With BEEF-vdW, we obtain for Sr2Cu2Zn [Immm] (remark: doubtful: it includes the strain energy of another functional's geometry) a formation energy per atom of -0.14 eV/atom.
With GGA-PBEsol, we obtain for orthorhombic CaH2 (remark: without LO-TO splitting) a top zone-centre optical mode of 1141 cm^-1.
Calculations on MoRu4Co [R3] (+1.6% biaxial strain in the (0001) plane, other dimensions held) with r2SCAN meta-GGA yield a DOS within ~0.2 eV of EF of 1.197 states/eV per atom, a strain energy of 14.79 meV/atom and an average in-plane stress (tensile positive) of 10.59 GPa.
With r2SCAN meta-GGA, we obtain for ordered Ba3Mo0.5W0.5O6 [R-3] an atomic volume of 18.4 Å³/atom.